{"compound": "Na4Ta3NbSe6Te2", "space_group": "Cm", "method": "GGA-PBEsol", "remark": "doubtful", "hole effective mass m_h* harmonically averaged over directions [m_e]": 0.532}
{"compound": "(110) Rh₅Y₄Sr surface", "space_group": "P4/mmm, no. 123", "system": "9.6 Å film", "method": "GGA-PBEsol", "remark": "doubtful", "average DOS within approximately ±0.2 eV of the Fermi level [states/eV per atom]": 0.650}
{"compound": "Mg3CdTi4N8", "space_group": "P1", "method": "HSE", "computed band gap [eV]": 3.3}
{"compound": "CdMgCs₂SbAs", "space_group": "I2₁2₁2₁, no. 24", "method": "r²SCAN", "polycrystalline transverse sound velocity [km/s]": 1.624, "θ_D from the mean sound velocity [K]": 164.8}
{"compound": "(001) Ti₆CN₂ surface", "space_group": "P4₂/mnm, no. 136", "system": "13.7 Å film", "method": "r²SCAN+D3(BJ)-ATM", "average DOS within approximately ±0.2 eV of the Fermi level [states/eV per atom]": 0.679}
{"compound": "Rh₂CaSrGe₂", "space_group": "P4mm, no. 99", "method": "r²SCAN", "a-axis length [Å]": 4.204, "unit-cell parameter c [Å]": 7.394}
{"compound": "Bi2AsS", "space_group": "R-3m", "system": "(11-20) surface, 6.0 Å film", "method": "TM", "work function [eV]": 4.4}
{"compound": "SrPtAs", "system": "(11-20) film, about 11 Å thick (on the ordered crystal's own axes), with Ba for the outermost Sr", "method": "GGA-PBEsol", "average nearest-neighbor distance [Å]": 2.667, "thickness excluding van der Waals radii [Å]": 8.953, "distance from a substituted site to the nearest host atom in the film [Å]": 3.313}
{"compound": "(100) matlockite-type BaFI surface", "space_group": "P4/nmm, no. 129", "system": "4.6 Å film", "method": "BLYP", "electron affinity (EA) [eV]": 2.2}
{"compound": "PdRuTi₄", "space_group": "P4/mmm, no. 123", "method": "r²SCAN", "volume per atom [Å^3/atom]": 16}
{"compound": "CoLaC₂", "space_group": "Amm2, no. 38", "method": "r²SCAN", "computed band gap [eV]": 0.0}
{"compound": "ZnBa", "space_group": "P6₃/mmc, no. 194", "method": "r²SCAN+SOC", "average DOS within approximately ±0.2 eV of the Fermi level [states/eV per atom]": 0.793}